## Li₃DySe₃ (R-3, no. 148)
r²SCAN results
Li–Se nearest-neighbor distance: 2.54 Å
Dy–Se nearest-neighbor distance: 2.85 Å

## VNi₃Ir (Cm, no. 8)
r²SCAN results
shortest Ni–Ni distance: 2.49 Å
V–Ni nearest-neighbor distance: 2.50 Å
V–Ir nearest-neighbor distance: 2.51 Å

## Pd₆Au₅Ge (Immm, no. 71)
r²SCAN results
Pd–Ge nearest-neighbor distance: 2.50 Å
Pd–Au nearest-neighbor distance: 2.72 Å

## ordered CrSeI₀.₅Cl₀.₅ (Pmm2, no. 25)
r2SCAN+rVV10 results
Cr–Cl nearest-neighbor distance: 2.40 Å
Cr–Se nearest-neighbor distance: 2.51 Å
Cr–I nearest-neighbor distance: 2.69 Å

## YSc3 (Cmcm)
r²SCAN results
Y–Sc nearest-neighbor distance: 3.33 Å
shortest Sc–Sc distance: 3.34 Å

## Na₂SrMnCl₆ (R3, no. 146)
r2SCAN+U+rVV10 results
Mn–Cl nearest-neighbor distance: 2.54 Å
Na–Cl nearest-neighbor distance: 2.69 Å
Sr–Cl nearest-neighbor distance: 2.83 Å

## TiMo4Cr (C2/m)
r²SCAN results
shortest Mo–Mo distance: 2.65 Å
Mo–Cr nearest-neighbor distance: 2.66 Å
Ti–Cr nearest-neighbor distance: 2.69 Å

## Ba₄AlP₄ (P4₂/nmc, no. 137)
r2SCAN+rVV10 results
Al–P nearest-neighbor distance: 2.41 Å
Ba–Al nearest-neighbor distance: 3.27 Å